Computed values

1. CaPdSeO6 (space group P312), (11-20) surface, 5.0 Å film: HISS conduction band minimum below the vacuum level 5.45 eV
2. Ge2Si3 (space group C2/c), (100) surface, 8.7 Å film, hydrogen-capped: LAK conduction band minimum below the vacuum level 3.11 eV